First-principles data

r2SCAN meta-GGA run on amorphous InGaZnO4, Ga atom (bonded to 4 O; 2.70 Å from the defect) at interstitial H (charge -1; as a hydroxyl; nearest metals Zn at 2.5 Å, Zn at 2.5 Å, Ga at 2.7 Å, In at 2.9 Å and Ga at 3.0 Å) (remark: not checked against measurements; a learned potential made the glass; it may ionize in a larger cell; metals trap two of the electrons, and in HSE06 such forms are almost never as stable as charge +1; without the cell's charged background, about 0.2 eV higher per unit of positive charge; with the core hole its sign may differ) finished: Ga 1s XPS binding energy shift (initial-state approximation) referenced to the mean of all Ga sites in the defect-free film = -0.19 eV, ΔEB(Ga 1s, initial state) with respect to the same site in the defect-free cell = -0.01 eV